unsaturated bond on a Si atom bonded to three other Si atoms, close to the interface of HfSiO4 on Si(001), 0.5 Å into the Si from interface 2, the lower (001) face of Si against HfSiO4, total charge 0, reaction: Si• + HCl → Si-Cl + H by r2SCAN+rVV10 (remark: one path at one site in one model; not checked against measurements) → E(separated products) − E(separated reactants) 0.42 eV
SiO2 on Si(110), Si dangling bond (backed by three Si, a centre of the Pb family) near the interface, 0.7 Å into the Si from interface 2, total charge 0, reaction: Si• + H2 → Si-H + H by LC-ωPBE (remark: one path at one site in one model; the bonds that change differ from those named; the same calculation in HSE06 missed its lab check) → E(separated products) − E(separated reactants) 1.04 eV
unsaturated bond on a Ge atom bonded to three other Ge atoms, close to the interface of Al2O3 on Ge(001), 0.6 Å into the Ge from interface 2, the lower (001) face of Ge against Al2O3, total charge 0, reaction: Ge• + H2 → Ge-H + H by r2SCAN (remark: one path at one site in one model; an end point may not be fully relaxed; not checked against measurements) → E(separated products) − E(separated reactants) 1.66 eV